Computed values

[rev-vdW-DF2] Al(C2H5)(MeCp) adsorbed on Al-terminated D023-ZrAl3(110) (remark: this method missed its lab check; some starts fell apart, so it may be short-lived): E_f [reference phases: Al(s), CH4(g), H2(g)] = 6.37 eV
[DD-PBE0] self-trapped holes (a peroxide at charge +2) in amorphous In-Ga oxide (In:Ga = 1:5), on atoms within a few Å of an O site at the top of the valence band, originally bonded to Ga at 1.77 Å, Ga at 1.78 Å, Fermi level at the conduction band minimum, against the perfect film (remark: a learned potential made the glass; not checked against measurements, and a related check on crystals missed; a single hole may be bound too weakly; one site in one model): formation energy in charge state +1 = 2.81 eV
[rev-vdW-DF2] Rh(C2H4)2 adsorbed on the Al/Rh-terminated (110) surface of RhAl precovered with Al at 11.9 nm⁻², supercell area of 1.01 nm² (remark: this method missed its lab check on clean surfaces): E_f [reference phases: Rh(s), CH4(g), H2(g)] = 2.27 eV, change in adsorbate binding energy from the clean surface (positive = weakened, negative = strengthened) = -0.95 eV
[HISS] P-vacancy defect near the interface of a pseudomorphically strained In0.5Ga0.5P epilayer on GaAs(001), 3.5 Å into the In0.5Ga0.5P from interface 1, at a site bonded to 2 Ga + 2 In, Fermi level at the VBM of GaAs, against black P (remark: one site in one model; includes a wider rearrangement of the stack; not checked against measurements): defect formation energy in charge state -2 = 6.15 eV
[rev-vdW-DF2] cyclo[C(CH)CHCHCHCH] adsorbed on Si-terminated HfSi(210) (axes b < c < a) (remark: this method missed its lab check): ΔE_f [CH4(g)/H2(g) reference] = 6.01 eV
[optB88-vdW//rev-vdW-DF2] CH2CHCH adsorbed on Al/Ir-terminated IrAl(110) precovered with 3.9 Al per nm², 1.02 nm² cell (remark: the same calculation in rev-vdW-DF2 missed its lab check on clean surfaces): ΔE_f [CH4(g)/H2(g) reference] = 1.86 eV, change in adsorbate binding energy from the clean surface (positive = weakened, negative = strengthened) = -0.99 eV
[rev-vdW-DF2] CH3NCH adsorbed on Pt(111) (remark: this method missed its lab check): formation energy relative to CH4(g), NH3(g) and H2(g) = 1.65 eV
[HSE] a Si vacancy near the interface of Si3N4 on Si(111), 1.7 Å into the Si from interface 1, at a site bonded to 4 Si, Fermi level at the VBM of Si, against Si (remark: one site in one model; not checked against measurements): defect formation energy in charge state -1 = 4.34 eV, defect formation energy in charge state -2 = 5.51 eV
[HISS] near-interface H interstitial in the nitrided SiO2/4H-SiC(11-20) stack, 0.2 Å into the 4H-SiC from interface 1, bonded to 1 N at charge +1, bonded to 1 Si at charge -1, Fermi level at the VBM of 4H-SiC, against H2 molecules (remark: one site in one model; not checked against measurements): defect formation energy in charge state +1 = -1.77 eV, defect formation energy in charge state 0 = 2.69 eV, defect formation energy in charge state -1 = 4.25 eV
[r²SCAN] interstitial-type O defect near the boundary of non-crystalline Al2O3 on non-crystalline SiO2, interface 2, 0.1 Å into a-SiO2, charge +1: bonded to 1 Al + 1 O, charge -2: bonded to 3 Al, E_F at VBM of a-Al2O3, against gas-phase O2 molecules (remark: one site in one model; not checked against measurements): defect formation energy in charge state 0 = 0.69 eV, defect formation energy in charge state -1 = 1.43 eV, defect formation energy in charge state -2 = 2.04 eV
[rev-vdW-DF2] CHC(CF3)(O)O adsorbed on Ir(100) (remark: this method missed its lab check): energy of formation from CH4(g), H2O(g), HF(g) and H2(g) = 4.98 eV
[r²SCAN] missing N atom near the interface of a Si3N4 film on GaN(1-100), 5.2 Å inside amorphous Si3N4 from interface 2, site coordinated by 3 Si, Fermi level at the valence band maximum of GaN, relative to N2 molecules (remark: one site in one model; not checked against measurements): defect formation energy in charge state +1 = -0.37 eV, defect formation energy in charge state 0 = 3.09 eV, defect formation energy in charge state -1 = 6.47 eV